Computed values

DFT-PBEsol predicts that AuMg₄ (I4/mmm, #139) has a volume of 20.1 Å³/atom.
DFT-PBEsol gives SnZrCl₆ (R-3, #148) a static dielectric constant ε_0 of 37.8.
r2SCAN0+SOC predicts that SrMg₇O₈ (P3m1, #156) has a volume of 12.6 Å³/atom.
DD-RSH-CAM gives InSnF₅ (Immm, #71) (-0.75% biaxial strain in the (001) plane) a calculated minimum vertical band gap of 5.756 eV.